Q: What does r²SCAN+rVV10 give for triclinic C₁₂H₁₄Cl₄N₄O₂Pt in P1̄, #2?
A: The EFG Vzz (O) is -14.3 ×10²¹ V/m², the ηQ(O) is 0.36, the modulus of the oxygen nuclear quadrupole coupling e²Qq/h is 8.88 MHz and the highest nuclear quadrupole resonance frequency of oxygen is 2.60 MHz.